Computed values

Formula  Space group  System  Functional  Remark  Surface energy [J m-2]
(1 0 1) GaZnHf4 surface  P4/mcc  film 6.1 angstroms in thickness  DFT (PBEsol)  -  2.0
(1 0 0) AlTi2 surface  Pnma  film 10.2 angstroms in thickness  DFT (PBEsol)  -  2.1
(1 1 0) In6P2As3Sb surface  P2/m  film 3.4 angstroms in thickness  rMS-RPBEl  doubtful: it includes the strain energy of another functional's geometry  0.5
(0001) hcp Ca surface  P63/mmc  film 16.0 angstroms in thickness  MEAM (force field)  -  0.4
TaNbCrFe  P4mm  (110) surface, 6.5 Å film  r2SCAN meta-GGA  -  2.5
(11-20) InV4C2As surface  P-6m2  film 7.6 angstroms in thickness  BEEF-vdW  doubtful: it includes the strain energy of another functional's geometry  2.2
(0 1 0) BiIn surface  Pmmn  film 8.5 angstroms in thickness  DFT-LDA  doubtful: it includes the strain energy of another functional's geometry  0.6
(1 0 0) Cu5Pd2Rh surface  I4/mmm  film 7.6 angstroms in thickness  DFT-LDA  doubtful: it includes the strain energy of another functional's geometry  2.3
(1 0 0) Zn2Pd5Mg surface  I4/mmm  film 8.2 angstroms in thickness  r2SCAN meta-GGA  -  1.5
(1 0 0) Al2InNP2 surface  I-4m2  film 5.6 angstroms in thickness  DFT (PBEsol)  -  1.0
Mn3Co2  C2/c  (001) surface, 8.7 Å film  DFT-LDA  doubtful: it includes the strain energy of another functional's geometry  4.7
Y2PtSi  Amm2  (010) surface, 9.9 Å film  DFT (PBEsol)  -  1.5
Ni2AuIn4  R-3m  (10-11) surface, 7.2 Å film  PET-OMat-S (machine-learned potential)  -  0.6
MgBe2Se3  Cc  (010) surface, 5.8 Å film  DFT-LDA  doubtful: it includes the strain energy of another functional's geometry  0.8
Ag2CuSnTe4  I-42m  (100) surface, 12.2 Å film  MACE-MPA-0 (machine-learned potential)  -  0.4
(0 1 0) Sn2AgSe3 surface  Immm  film 11.4 angstroms in thickness  r2SCAN-L  doubtful: it includes the strain energy of another functional's geometry  0.2
(1 1 0) NiAuSb surface  F-43m  film 6.4 angstroms in thickness  HSE06 hybrid DFT  doubtful: it includes the strain energy of another functional's geometry  0.9
(0 1 0) NbBi2NaO6 surface  P21/c  film 6.0 angstroms in thickness  r2SCAN meta-GGA  -  0.6
Fe2Pd3Ni  C2/m  (100) surface, 3.9 Å film  r2SCAN meta-GGA  -  1.9
(1 1 0) DyH2 surface  Fm-3m  film 3.7 angstroms in thickness  DFT (PBEsol)  -  1.1
(11-20) Ti4CP2N surface  P-3m1  film 6.3 angstroms in thickness  HSE06 hybrid DFT  doubtful: it includes the strain energy of another functional's geometry  2.3
(11-20) InAu2La surface  P63/mmc  film 12.0 angstroms in thickness  DFT (PBEsol)  -  1.0
(11-20) NiSrF6 surface  R-3m  film 3.6 angstroms in thickness  PET-OMAD-S (machine-learned potential)  -  0.2
(0 0 1) alpha-Gd2S3 surface  -  film 15.1 angstroms in thickness  DFT (PBEsol)  -  1.2